Calculated properties

formula  method  remark  result
GaSb–In0.875Al0.125As0.5Sb0.5 heterointerface, coherently strained to (001)-oriented GaSb  HSE06 + SOC  -  conduction-band edge of In0.875Al0.125As0.5Sb0.5 above that of GaSb -0.464 eV; valence-band edge of GaSb above that of In0.875Al0.125As0.5Sb0.5 0.187 eV; calculated bandgap of GaSb 0.589 eV; calculated bandgap of In0.875Al0.125As0.5Sb0.5 0.312 eV
SrZrO3–PbHfO3 heterointerface, coherently strained to (001)-oriented PbHfO3  a dielectric-dependent hybrid + SOC  this method failed a lab check: barrier for electrons  conduction-band edge of PbHfO3 above that of SrZrO3 -1.222 eV
GaAs0.5P0.5–In0.4375Ga0.5625P heterointerface, coherently strained to (001)-oriented GaAs  HSE06 + SOC  -  conduction-band edge of In0.4375Ga0.5625P above that of GaAs0.5P0.5 -0.091 eV; valence-band edge of GaAs0.5P0.5 above that of In0.4375Ga0.5625P 0.312 eV; calculated bandgap of GaAs0.5P0.5 1.734 eV; calculated bandgap of In0.4375Ga0.5625P 1.955 eV
Mg0.0625Cd0.125Zn0.8125O–ZnO heterointerface, coherently strained to (10−10)-oriented ZnO  HSE06 + SOC  -  conduction-band edge of ZnO above that of Mg0.0625Cd0.125Zn0.8125O 0.192 eV; calculated bandgap of Mg0.0625Cd0.125Zn0.8125O 2.249 eV; calculated bandgap of ZnO 2.471 eV
InAs0.8125P0.1875/In0.0625Al0.3125Ga0.625Sb on GaSb(001)  HSE06 + SOC  -  conduction-band edge of In0.0625Al0.3125Ga0.625Sb above that of InAs0.8125P0.1875 1.057 eV; valence-band edge of InAs0.8125P0.1875 above that of In0.0625Al0.3125Ga0.625Sb -0.505 eV; calculated bandgap of InAs0.8125P0.1875 0.393 eV; calculated bandgap of In0.0625Al0.3125Ga0.625Sb 0.945 eV
InAs0.375P0.625–In0.8125Al0.1875P heterointerface, coherently strained to (001)-oriented InP  HSE06 + SOC  -  conduction-band edge of In0.8125Al0.1875P above that of InAs0.375P0.625 0.428 eV; valence-band edge of InAs0.375P0.625 above that of In0.8125Al0.1875P 0.292 eV; calculated bandgap of InAs0.375P0.625 0.956 eV; calculated bandgap of In0.8125Al0.1875P 1.676 eV
In0.5Ga0.5As–In0.5Al0.5As heterointerface, coherently strained to (110)-oriented InP  HSE06 + SOC  -  conduction-band edge of In0.5Al0.5As above that of In0.5Ga0.5As 0.502 eV; valence-band edge of In0.5Ga0.5As above that of In0.5Al0.5As 0.274 eV; calculated bandgap of In0.5Ga0.5As 0.644 eV; calculated bandgap of In0.5Al0.5As 1.420 eV
Ge–ZnSe0.75Te0.25 heterointerface, coherently strained to (110)-oriented Ge  HSE06 + SOC  this method failed a lab check: barrier for electrons  conduction-band edge of ZnSe0.75Te0.25 above that of Ge 0.147 eV
GaSb/In0.25Al0.375Ga0.375Sb on GaSb(001)  HSE06 + SOC  -  conduction-band edge of In0.25Al0.375Ga0.375Sb above that of GaSb 0.267 eV; valence-band edge of GaSb above that of In0.25Al0.375Ga0.375Sb 0.076 eV; calculated bandgap of GaSb 0.589 eV; calculated bandgap of In0.25Al0.375Ga0.375Sb 0.932 eV
In0.75Ga0.25P0.8125Sb0.1875–InP heterointerface, coherently strained to (001)-oriented InP  HSE06 + SOC  -  conduction-band edge of InP above that of In0.75Ga0.25P0.8125Sb0.1875 -0.030 eV; valence-band edge of In0.75Ga0.25P0.8125Sb0.1875 above that of InP 0.442 eV; calculated bandgap of In0.75Ga0.25P0.8125Sb0.1875 0.973 eV; calculated bandgap of InP 1.384 eV
GaAs0.4375Sb0.5625–In0.8125Al0.1875As heterointerface, coherently strained to (001)-oriented GaSb  HSE06 + SOC  -  conduction-band edge of In0.8125Al0.1875As above that of GaAs0.4375Sb0.5625 -0.230 eV; valence-band edge of GaAs0.4375Sb0.5625 above that of In0.8125Al0.1875As 0.544 eV; calculated bandgap of GaAs0.4375Sb0.5625 0.234 eV; calculated bandgap of In0.8125Al0.1875As 0.548 eV
GaAs0.0625P0.9375/Al0.625Ga0.375P0.9375Sb0.0625 on GaAs0.0625P0.9375(001)  HSE06 + SOC  -  conduction-band edge of Al0.625Ga0.375P0.9375Sb0.0625 above that of GaAs0.0625P0.9375 -0.403 eV; valence-band edge of GaAs0.0625P0.9375 above that of Al0.625Ga0.375P0.9375Sb0.0625 0.061 eV; calculated bandgap of GaAs0.0625P0.9375 2.181 eV; calculated bandgap of Al0.625Ga0.375P0.9375Sb0.0625 1.840 eV